Calculated properties

With DFT (r2SCAN), we obtain for tetragonal Ta9O21(AsO4) (I-4, No. 82) an effective mass of electrons in the (001) plane of 0.85 m0 and a me*[001] of 2.1 m0.
Calculations on hexagonal SrAg6In4 (P-6, No. 174) with DFT (r2SCAN) yield an average volume per atom of 22.2 Å³/atom.
With r²SCAN+rVV10, we obtain for IrHCl6 (C2/m) a DOS at the Fermi level of 0.48 per eV per atom.
Calculations on trigonal LiPbYF6 (P-31c, No. 163) with r²SCAN shifted to the HSE06 gap yield a direct absorption onset at α = 1 μm⁻¹ of 6.85 eV, a theoretical excess of the optical onset over the energy gap of 0.06 eV, a direct absorption onset at α = 10 μm⁻¹ of 7.02 eV, a direct absorption coefficient at 589 nm of 0.00 per μm and an ideal solar cell efficiency η (thickness L = 0.5 μm, direct absorption) of 0.0 %.